{"formula": "2H-MoS2", "case": "H_S defect, at the chemical-potential limit giving the lowest formation energy, Δμ(H) = -0.71 eV, Δμ(S) = -1.49 eV (elemental references)", "xc": "r2SCAN+rVV10 with HSE06 band edges", "remark": "not checked against measurements", "energy of formation for net charge +1 with the electron chemical potential at the VBM [eV]": 1.65, "energy of formation for net charge 0 with the electron chemical potential at the VBM [eV]": 1.94, "energy of formation for net charge -1 with the electron chemical potential at the VBM [eV]": 2.79, "formation energy for EF in the middle of the band gap [eV]": 1.94}
{"formula": "rhombohedral BaTiO3", "case": "Cl_i defect, growth conditions chosen to minimise the dopant's formation energy, Cl chemical potential -1.52 eV referenced to the element", "xc": "r2SCAN with HSE06 band edges", "remark": "a lower state may be missing; not checked against measurements", "energy of formation for net charge +4 with the electron chemical potential at the VBM [eV]": 2.14, "energy of formation for net charge 0 with the electron chemical potential at the VBM [eV]": 6.60}
{"formula": "wurtzite CdSe", "case": "Ru_Cd defect, at the chemical-potential limit giving the lowest formation energy, Δμ(Ru) = 0 eV, Δμ(Cd) = -0.63 eV (elemental references)", "xc": "r2SCAN+rVV10 with HSE06 band edges", "remark": "an unsure finite-size correction; not checked against measurements", "energy of formation for net charge +3 with the electron chemical potential at the VBM [eV]": 1.65}
{"formula": "cubic BAs", "sg": "F-43m", "case": "Ta on B's site, in the growth that favours it most, with chemical potentials relative to the elements of -1.83 eV for Ta and -0.24 eV for B", "xc": "r2SCAN with HSE06 band edges", "remark": "not checked against measurements", "energy of formation for net charge +2 with the electron chemical potential at the VBM [eV]": 5.65, "energy of formation for net charge +1 with the electron chemical potential at the VBM [eV]": 5.84, "energy of formation for net charge 0 with the electron chemical potential at the VBM [eV]": 6.61, "energy of formation for net charge -1 with the electron chemical potential at the VBM [eV]": 7.89, "energy of formation for net charge -2 with the electron chemical potential at the VBM [eV]": 9.71, "formation energy for EF in the middle of the band gap [eV]": 6.61}
{"formula": "low quartz (SiO2)", "case": "Na_Si defect, at the chemical-potential limit giving the lowest formation energy, Δμ(Na) = -2.66 eV, Δμ(Si) = -6.86 eV (elemental references)", "xc": "r2SCAN with HSE06 band edges", "remark": "not converged with the cell's size; an unsure finite-size correction; not checked against measurements", "energy of formation for net charge +3 with the electron chemical potential at the VBM [eV]": 2.65, "energy of formation for net charge -3 with the electron chemical potential at the VBM [eV]": 19.34}
{"formula": "B-Nb2O5", "sg": "C2/c", "case": "interstitial Al, in the growth that favours it most, with chemical potentials relative to the elements of -3.64 eV for Al", "xc": "r2SCAN with HSE06 band edges", "remark": "a lower state may be missing; not checked against measurements", "energy of formation for net charge +3 with the electron chemical potential at the VBM [eV]": -9.35, "formation energy for EF in the middle of the band gap [eV]": -3.26}
{"formula": "ferroelectric LiNbO3", "sg": "R3c", "case": "B on O's site, with the pure elements as reservoirs", "xc": "HSE06", "remark": "not checked against measurements", "energy of formation for net charge +3 with the electron chemical potential at the VBM [eV]": -5.85, "energy of formation for net charge +2 with the electron chemical potential at the VBM [eV]": -1.45, "energy of formation for net charge -1 with the electron chemical potential at the VBM [eV]": 11.97, "energy of formation for net charge -3 with the electron chemical potential at the VBM [eV]": 21.46}
{"formula": "2H-MoSe2", "sg": "P63/mmc", "case": "Ti_Mo defect, at the chemical-potential limit giving the lowest formation energy, Δμ(Ti) = -3.93 eV, Δμ(Mo) = -2.27 eV (elemental references)", "xc": "r2SCAN+rVV10 with HSE06 band edges", "remark": "a lower state may be missing; not checked against measurements", "energy of formation for net charge 0 with the electron chemical potential at the VBM [eV]": 1.09}